Formula	Symmetry	Case	Theory	Remark	Result
amorphous SiO2 with 4.1 F per nm²	-	intact adsorbed BuNH2, coverage 0.69 per nm²	r2SCAN on r2SCAN+rVV10 geometries	one small patch, and a learned potential made the glass; the surface is metastable, as it has a lower form	adsorbate-induced VL shift vs. the surface before adsorption -0.60 eV
Hf(CH3O) adsorbed on Hf/N-terminated HfN(100)	-	-	rev-vdW-DF2	-	q_ads (Bader) -0.02 e; ΔΦ_ads at an area of 1.03 nm² per adsorbate -0.07 eV; highest harmonic vibrational frequency of the adsorbate 2976 cm⁻¹
amorphous 1:1:2 indium-gallium-zinc oxide	-	In atom (with a share of the trapped electrons; neighbours O at 2.15, 2.25, 2.26, 2.26 and 2.47 Å; nearest metal Zn at 2.60 Å; 4.14 Å from the defect) at interstitial H (charge -1; as a hydroxyl; nearest metals Zn at 2.5 Å, Zn at 2.5 Å, Zn at 2.7 Å, Ga at 2.8 Å and In at 3.1 Å)	r2SCAN	not checked against measurements; a learned potential made the glass; it may ionize in a larger cell; metals trap two of the electrons, and in HSE06 such forms are almost never as stable as charge +1; includes a lasting rearrangement of the glass; without the cell's charged background, about 0.2 eV higher per unit of positive charge; with the core hole its sign may differ	In 1s BE shift (initial state only) vs. mean In BE of the defect-free film -0.32 eV; initial-state contribution to the In 1s binding energy shift, referenced to the same atom with no defect present 0.25 eV
AlEt3 adsorbed on bare GaAs(110)	-	molecularly adsorbed at 0.74 per nm²	rev-vdW-DF2//r2SCAN+rVV10	the same calculation in r2SCAN+rVV10 missed its lab check; partly dissociated, with a bond stretched by over 18%; counts from the monomer, though the vapour can be largely dimers	adsorption energy (negative if bound) -1.26 eV
I-doped wurtzite CdS (P6₃mc) with I on 1.39% of the S sites (2.8×10²⁰ cm⁻³)	-	periodically repeated neutral impurity, at the pure host's r2SCAN+rVV10 lattice constants, SOC not included	LAK on r2SCAN geometries	not checked against measurements	EF relative to the CB edge (undoped host, equal number of excess electrons, jellium countercharge) 0.625 eV
ordered Mg0.5Zn0.5Se	No. 115	interstitial Pt (Pt_i), ordered phase of the alloy	r2SCAN+rVV10	the spin is unsure; a lower state may be missing	number of unpaired electrons (q = +2) 0.0; number of unpaired electrons (q = +1) 1; number of unpaired electrons (q = 0) 0.0; Pt site-projected magnetic moment inside the PAW augmentation sphere, defect charge +1 0.36 μ_B
TiSi2 (titanium disilicide)	No. 70	molybdenum atoms randomly occupying titanium lattice sites, 6.2 defects per 100 lattice sites, i.e. 19% of the Ti sublattice, static lattice, directionally averaged	LDA + Kubo-Greenwood on PBEsol geometries	the extrapolation to zero broadening is over 20% unsure	residual electrical resistivity 48.7 micro-ohm cm; residual resistivity per unit defect concentration 7.9 μΩ cm per % of sites
nitrogen on the oxygen site near the interface of SiO2 on polar-face GaN	-	1.3 Å into the amorphous SiO2 from interface 1, the Ga face, (0001), of GaN against SiO2, at a site bonded to 1 Ga + 1 Si, Fermi level at the VBM of GaN, against N2 molecules and O2 molecules	HISS	one site in one model; includes a wider rearrangement of the stack; not checked against measurements	E_f (q = +2) 2.78 eV
titanium incorporated at one Al lattice site 5.7 Å beneath the NiAl(100) surface (Al-terminated)	-	-	rev-vdW-DF2	-	z(Ti) − z(top atoms of clean surface) -5.71 Å; off-center displacement of Ti 0.02 Å; Ti–Ni NN distance 2.49 Å; Ti–Al NN distance 2.89 Å; QTAIM charge of Ti 1.24 e; maximum atomic displacement d_max in the host 0.05 Å
HfC (hafnium monocarbide)	No. 225	Rh impurity, Δμi ≤ 0 and vacancy E_f ≥ 0 as the only bounds on the rich limits, no limits from other compounds	RPBE on r2SCAN geometries	the same calculation in r2SCAN missed its lab check	equilibrium Ea for C-vacancy-assisted diffusion from the ground-state site, Hf-rich 2.73 eV; equilibrium activation energy for diffusion by the C vacancy mechanism, relative to its most stable site (C-rich limit) 6.09 eV
cubic ZnS (F-43m) with Br at 6.25% of the S positions and a dopant density of 1.6 × 10²¹ /cm³	-	periodic impurity array (q = 0), undoped r2SCAN latt. params., site sym. -43m	r2SCAN	not checked against measurements	interatomic distance from Br averaged over its first nearest neighbors (1NN) 2.641 Å; off-centre displacement of bromine 0.00 Å; mean radius R1 of the replaced atom's first coordination shell in the dopant-free host 2.334 Å
ZnSe (zinc(II) selenide)	-	In–N complex (In_Zn–N_Se), charge state 0	r2SCAN	-	mean Bader charge on 3 Zn atoms at 2.5 Å from the defect centre 0.91 e; mean Bader charge on 3 Se atoms at 3.3 Å from the defect centre -0.82 e; mean Bader charge on 5 Se atoms at 4.0 Å from the defect centre -0.82 e; mean Bader charge on 3 Se atoms at 4.8 Å from the defect centre -0.82 e; mean Bader charge on 2 Zn atoms at 5.3 Å from the defect centre 0.81 e
aminated m-HfO2(001) with 3.8 bridging NH2/nm² and 3.8 bridging OH/nm²	-	surface Hf atom (bonded to 6 O, and to O of the adsorbate; 1.6 Å below the adsorbate-free surface's top heavy atom) beside reacted CO2 (turned into CH2NO2 (with NH2 from the slab, on Hf)), adsorbed at an areal density of 0.95/nm²	r2SCAN ΔSCF on r2SCAN+rVV10 geometries	its lab check passed, but had no case like this; the surface is metastable, as it has a lower form; other products may be lower; less sure for a transition metal in a compound	binding energy offset of the hafnium 4f7/2 photoemission peak from the substrate's own peak 0.28 eV; initial-state contribution to the Hf 4f7/2 core-level shift relative to the substrate peak 0.13 eV; final-state contribution to the Hf 4f7/2 core-level shift relative to the substrate peak 0.15 eV
a regular Al-O bond near the interface of amorphous Al2O3 on SnO(001)	-	0.4 Å into the amorphous Al2O3 from interface 1, total charge 0, reaction: Al-O + HF → Al-F + H-O	r2SCAN+rVV10	one path at one site in one model; the bonds that change differ from those named; an end point may not be fully relaxed; may include a change elsewhere in the stack; not checked against measurements	FS energy referenced to the separated reactants, neutral site and gas-phase HF -1.05 eV
adsorbate-free Cu(111)	-	surface Cu atom (bonded to 9 Cu, and to Ga of the adsorbate; level with the adsorbate-free surface's top heavy atom; one of 3 alike) beside reacted GaBr3 (split into BrGa (on Cu) and 2 × Br (on Cu)), adsorbed at an areal density of 1.14/nm²	r2SCAN on r2SCAN+rVV10 geometries	other products may be lower	Q_Bader of Cu (ground state) -0.09 e; Bader charge on Cu in the core-hole state, including the charge of the hole 0.41 e; spread of initial-state Cu 2p3/2 binding-energy shifts over like sites (maximum minus minimum) 0.12 eV
beta-gallia	-	Al–Li complex (Al_Ga–Li_Ga), charge -1, spin 1/2, on the Ga site with 4 O at a mean 1.84 Å and the Ga site with 6 O at a mean 2.00 Å, about C1 symmetry, nucleus: O with 2 Ga at 1.78 to 1.84 Å and 1 Li at 1.83 Å, 2.94 Å from the atom with the most spin	HSE06	-	¹⁷O hyperfine coupling (Axx + Ayy + Azz)/3 -2.96 MHz; anisotropic part b of the ¹⁷O hyperfine interaction (A∥ = a_iso + 2b) -3.29 MHz; ¹⁷O CQ -5.89 MHz; quadrupole asymmetry parameter 0.64; N↑ − N↓ in the atom's Voronoi cell 0.017 electrons; s contribution to the site's PAW-sphere spin magnetisation 0.001 electrons
slab model of the orthorhombic Pca21 ZrO2 (001) surface (free-standing, 6 cation layers)	-	c as the polar axis, (1×2) cell, adsorbates: 2 OH⁻ (positive face) and 2 H⁺ (negative face), defects per 53 Å² cell: 2 Nd_Zr and 1 V_O, dopant site: outermost cation layer at the negative polar face	r2SCAN+rVV10	not checked against measurements	Nd incorporation energy from hexagonal Nd2O3 with monoclinic ZrO2 formed -0.536 eV per Nd
Si2H6 adsorbed on Si(100)-(2×1) with one NH2 and one H per dimer, all NH2 on the same side of the row	-	molecularly adsorbed at 0.85 per nm²	rev-vdW-DF2//r2SCAN+rVV10	not checked against measurements; at best metastable, as a reacted form is lower in r2SCAN+rVV10	adsorption energy (negative if bound) -0.30 eV
protonolysis reaction BCl2OCH3(g) + CH3OH(g) → BCl(OCH3)2(g) + HCl(g)	-	-	ωB97X-D3(BJ)	-	entropy of reaction at 298 K and 1 bar -22.9 J/(mol K); vibrational zero-point term in ΔrH -6.9 kJ/mol
4H-carborundum	-	S atom occupying a C lattice site next to a vanadium atom occupying a Si lattice site, 4H polytype, charge +1, spin 1, on the quasi-cubic site of C and the quasi-cubic site of Si, about C3v symmetry, nucleus: Si with 3 C at 1.84 to 1.85 Å and 1 S at 2.18 Å, 3.73 Å from the atom with the most spin, mean of 3 alike	HSE06	the isotropic part lacks core polarization	Si-29 contact hyperfine constant -5.13 MHz; anisotropic ²⁹Si hyperfine constant b (A∥ = a + 2b) -0.80 MHz
amorphous 2:1:2 indium-gallium-zinc oxide	-	O atom (bonded to 4 Zn; 3.72 Å from the defect) at an O vacancy (charge +2; the missing O was bonded to 1 In and 3 Zn; nearest metals Zn at 1.9 Å, Zn at 2.4 Å, Zn at 2.4 Å, In at 2.6 Å and Zn at 3.1 Å)	HSE06 on r2SCAN geometries	such values missed their lab check; a learned potential made the glass	electric quadrupole coupling constant C_Q of the O-17 nucleus -1.85 MHz
ordered Ga0.875Al0.125As	No. 216	Bi atom occupying an As lattice site (Bi_As), ordered alloy, 16e, Ga×4 at 2.46 Å on average	HSE06	-	single stable charge state of the dopant 0.00 e
fully NH-covered TiN(111), with NH on the N sites that continue the bulk lattice	-	N atom (in C4H13N2Si; bonded to 2 C and Si; accepting an H bond from N; one of 2 alike) of the adsorbed product of the step N-H* + SiH(NMe2)3 → N-SiH(NMe2)2* + HNMe2, adsorbed at an areal density of 1.08/nm²	RPBE ΔSCF on r2SCAN+rVV10 geometries	not checked against measurements; an idealized termination; the product may have lower forms; the hole is probably overscreened in this small cell	EB(N 1s) + Φ(adsorbate-free surface) − EB(N 1s, N bonded to 2 C and Si in gas-phase SiH(NMe2)3) -1.86 eV
monoclinic (P21/c) ZrO2 with Al on 6.25% of the cation sites and compensating vacancies on 1.56% of the O sites, with the dopants filling adjacent cation planes in turn, normal to the polar phase's b axis	-	stress-free, Zr30Al2O63 cell	LDA	not checked against measurements	E − E_Pca2_1 -36.3 meV per formula unit